DFT results

CrGaO₃ (space group R32, #155), neutral Fᵢ center, 40-atom cell, chemical potentials of the pure elements | GGA-PBEsol | ΔEf 0.32 eV
ordered GaSe₀.₂₅S₀.₇₅ (space group P3m1, #156), neutral V_S center (site 2 of 3), referenced to the elemental phases, 32 atoms per supercell, biaxial ε∥ = -2.4% in (0001) | SCAN (remark: doubtful: it includes the strain energy of another functional's geometry) | ΔEf 3.05 eV
ordered PbS₀.₅Se₀.₅ (space group P4/mmm, #123), neutral Se_Pb center (next to 4 S and 2 Se), 32-atom cell, chemical potentials of the pure elements | GGA-PBEsol | ΔEf 2.71 eV
CoPdTe₄ (space group P2/m, #10), neutral Bᵢ center, biaxially strained by -1.6% in (001) (hexagonal {10-10}), supercell of 24 atoms, referenced to the elemental phases | r²SCAN (remark: doubtful: it includes the strain energy of another functional's geometry) | ΔEf 2.69 eV
Sn₂Si₄C₃Ge₃ (space group P3m1, #156), neutral V_Sn center (4-fold site), 36-atom cell, chemical potentials of the pure elements | PET-OMat-S (machine-learned potential) | ΔEf 4.22 eV
Bi₃Sb₃SeTe₈ (space group P1, #1), neutral Sb_Bi center (site 2 of 3), 30-atom cell, chemical potentials of the pure elements | PBE+D3 (remark: doubtful: it includes the strain energy of another functional's geometry) | ΔEf 0.25 eV
L21 TiRu₂Al, neutral V_Ru center, 32-atom cell, chemical potentials of the pure elements | SevenNet-0 (machine-learned potential) | ΔEf 1.80 eV
Al₂GaP₃ (space group P3m1, #156), neutral Al_P center (next to 4 Al), 24-atom cell, chemical potentials of the pure elements | rSCAN (remark: doubtful: it includes the strain energy of another functional's geometry) | ΔEf 4.27 eV
RuIr₃O₈ (space group Cmmm, #65), neutral V_Ir center (site 2 of 2), 24-atom cell, chemical potentials of the pure elements | GGA-PBEsol (remark: doubtful: it includes the strain energy of another functional's geometry) | ΔEf 2.86 eV
PdNiSi₂ (space group P2₁/m, #11), neutral Ni_Si center (6-fold site), 32-atom cell, chemical potentials of the pure elements | r²SCAN (remark: doubtful: it includes the strain energy of another functional's geometry) | ΔEf 1.55 eV
Mo3ReS4Te4 (space group Pm), neutral S interstitial, 24-atom cell, from the pure elements | DFT-LDA (remark: doubtful: it includes the strain energy of another functional's geometry) | ΔEf 2.25 eV
perovskite potassium magnesium trifluoride (space group Pm-3m, #221), neutral V_F center, 40-atom cell, chemical potentials of the pure elements | r2SCAN+rVV10 | ΔEf 7.33 eV
indium(III) arsenide, neutral Inᵢ center, supercell of 32 atoms, under arsenic-rich conditions | SevenNet-l3i5 (machine-learned potential) | ΔEf 2.48 eV
barium aluminum tantalate (space group P4/mmm, #123), neutral V_O center (next to 1 Al and 1 Ta), 40-atom cell, chemical potentials of the pure elements | GGA-PBE | ΔEf 5.67 eV
Zr3Ge3N8 (space group C2), neutral Ge vacancy (site 2 of 2), 28-atom cell, from the pure elements | GGA-PBE | ΔEf 4.45 eV
TaSnS₂ (space group P6₃/mmc, #194), neutral V_S center, 32-atom cell, chemical potentials of the pure elements | r²SCAN (remark: doubtful: it includes the strain energy of another functional's geometry) | ΔEf 3.49 eV
ordered In₀.₅Ga₀.₃₇₅Al₀.₁₂₅N (space group P3m1, #156), neutral Inᵢ center, 48-atom cell, chemical potentials of the pure elements | DFT-LDA (remark: doubtful: it includes the strain energy of another functional's geometry) | ΔEf 5.13 eV
YScTa₂O₈ (space group P2, #3), neutral Oᵢ center, 24-atom cell, chemical potentials of the pure elements | MACE-MPA-0 (machine-learned potential) | ΔEf 1.39 eV
lead dibromide (space group P3m1, #156), neutral Br_Pb center (site 2 of 3), supercell of 36 atoms, under bromine-rich conditions | r2SCAN+rVV10 | ΔEf 0.01 eV
ordered Zr₀.₅Ti₀.₅N (space group R-3m, #166), neutral Bᵢ center, 32-atom cell, chemical potentials of the pure elements | GGA-PBEsol | ΔEf 4.32 eV
cubic Laves phase SrPd₂ (space group Fd-3m, #227), neutral Nᵢ center, supercell of 24 atoms, under palladium-rich conditions | PET-MAD-S 1.6 (machine-learned potential) | ΔEf 1.18 eV
aluminium arsenide, neutral Cuᵢ center, supercell of 54 atoms, under arsenic-rich conditions | r²SCAN (remark: doubtful: it includes the strain energy of another functional's geometry) | ΔEf 2.06 eV
Mo4Se7Te (space group Pm), neutral Mo vacancy (site 2 of 4), 24-atom cell, from the pure elements | DFT-LDA (remark: doubtful: it includes the strain energy of another functional's geometry) | ΔEf 4.83 eV
TiAsCl (space group P3m1), neutral Ti vacancy, under +1% of biaxial strain in the (0001) plane, 27-atom cell, from the pure elements | SevenNet-l3i5 (machine-learned potential) (remark: doubtful: it includes the strain energy of another functional's geometry) | ΔEf 2.25 eV